Within vdW-DF2, a (110) film of CuAu5Sn4 (about 12 Å thick, with Si for the outermost Sn) is found to have a DOS near E_F (about ±0.2 eV) of 0.427 states/eV per atom. Within vdW-DF-C09, the (110) facet of GaMg4Zn (P4/mmm) (11.5 Å thick) (remark: doubtful) is found to have a DOS near E_F (about ±0.2 eV) of 0.476 states/eV per atom. The (11-20) surface of Au3Cu (R-3m) (5.7 Å film) was studied in r²SCAN (remark: doubtful), where its DOS near E_F (about ±0.2 eV) equals 0.274 states/eV per atom. Within r²SCAN+SOC, the (10-10) facet of BaGaPd2 (P63/mmc) (11.4 Å thick) is found to have a DOS near E_F (about ±0.2 eV) of 0.641 states/eV per atom. The (110) facet of InV2 (I4/mmm) (8.9 Å thick) was studied in HSE, where its DOS near E_F (about ±0.2 eV) equals 0.612 states/eV per atom. The (11-20) facet of Ag4CuIn (P3m1) (8.8 Å thick) was studied in AM05 (remark: doubtful), where its DOS near E_F (about ±0.2 eV) equals 0.409 states/eV per atom. The (10-11) facet of Co2Sn4Zn (R-3m) (10.8 Å thick) was studied in optPBE-vdW, where its DOS near E_F (about ±0.2 eV) equals 0.720 states/eV per atom. Within GGA-PBEsol, the (110) facet of Ba3LaMg4 (P4/mmm) (11.7 Å thick) is found to have a DOS near E_F (about ±0.2 eV) of 1.210 states/eV per atom. Within GGA-PBEsol, the (001) surface of AgCu3In (P-1) (18.2 Å film) is found to have a DOS near E_F (about ±0.2 eV) of 0.324 states/eV per atom. The (100) facet of GeV5 (Cmmm) (6.2 Å thick) was studied in r²SCAN, where its DOS near E_F (about ±0.2 eV) equals 1.177 states/eV per atom. C3Nb2Ta2 (R-3m) was studied in GGA-PBEsol, where its DOS near E_F (about ±0.2 eV) equals 0.360 states/eV per atom. Within r²SCAN, the (100) surface of LaNi2BiAs (P4/nmm) (4.4 Å film) (remark: doubtful: the cells may differ in a second way, such as a distortion that only some of them made, so their differences needn't come from the stated change) is found to have a DOS near E_F (about ±0.2 eV) of 0.666 states/eV per atom.